DFT results

MnZn4Se5 (space group #8), substitutional In impurity at the Zn site (site 1 of 4), 1-in-12 replacement by r²SCAN → unit cell dimension a 7.032 Å, lattice constant b 4.060 Å, c 16.90 Å, mean dopant-site bond length (CN = 4) 2.724 Å, ΔV_atom/V_atom 2.567 %
Al3P2As (space group #8) by PET-MAD-S 1.6+D3(BJ) (machine-learned potential) → G_Hill 45.74 GPa, VRH Young's modulus 115.1 GPa, highest zone-center phonon frequency of the computed cell 452.8 cm^-1, polycrystalline Poisson's ratio ν (Hill average) 0.258, empirical-model Hv 6.907 GPa, longitudinal sound speed in the polycrystalline material 6.993 km/s